{"compound": "zinc-blende GaP", "space_group": "F-43m", "system": "Cd on Ga's site next to Cd on Ga's site, charge -1, spin 1/2, about C2v symmetry, nucleus: Cd with 4 P at 2.48 to 2.52 Å, part of the defect, 2.52 Å from the atom with the most spin, mean of 2 alike", "method": "r²SCAN on HSE06 geometries", "remark": "the isotropic part lacks core polarization", "isotropic ¹¹¹Cd hyperfine coupling a [MHz]": 97.4, "axial ¹¹¹Cd hyperfine coupling b (A∥ = a + 2b) [MHz]": -22.7}
{"compound": "GaN", "system": "nearest-neighbor Cd(Ga)–Fe(Ga) pair, charge -1, spin 5/2, about Cs symmetry, nucleus: Cd with 4 N at 2.17 to 2.19 Å, part of the defect, 3.19 Å from the atom with the most spin", "method": "PBEsol on HSE06 geometries", "remark": "the isotropic part lacks core polarization", "isotropic ¹¹¹Cd hyperfine coupling a [MHz]": -9.54, "axial ¹¹¹Cd hyperfine coupling b (A∥ = a + 2b) [MHz]": -2.51}